* hafnium zirconate in Pc, #7, complex formed by substitutional yttrium on the hafnium site and substitutional strontium on the hafnium site, polar orthorhombic phase, Hf and Zr in alternate (001) planes, charge -1, atom: Sr with 8 O at 2.33 to 3.00 Å, part of the defect: PBEsol ΔSCF on r2SCAN geometries (remark: such values missed their lab check, which had only other elements) Sr 3d core-level binding energy shift relative to substitutional Sr on the Hf site in charge state -2 1.04 eV
* monoclinic HfO2 in P21/c, F on O's site next to Sr on Hf's site, charge -1, on the O site with 3 Hf at 2.04 to 2.14 Å, atom: Sr with 6 O at 2.27 to 2.44 Å and 1 F at 2.30 Å, part of the defect: PBEsol ΔSCF on r2SCAN geometries (remark: such values missed their lab check, which had only other elements) Sr 3d core-level binding energy shift relative to substitutional Sr on the Hf site in charge state -2 0.51 eV